reaction ScCp2Cl* + SiH3* → ScCp2* + SiH3Cl* on Sc/Si-terminated ScSi(010) (axes c < a < b)
functional: rev-vdW-DF2
d(Sc–Cl) at the transition state for the bond being cleaved: 3.75 Å
transition-state Cl–Si distance for the bond being formed: 2.20 Å
imaginary frequency of the transition state (magnitude, rigid slab): 29 1/cm
net Bader charge of the adsorbate at the transition state: -1.40 e
ZPE correction to the forward barrier: -0.04 eV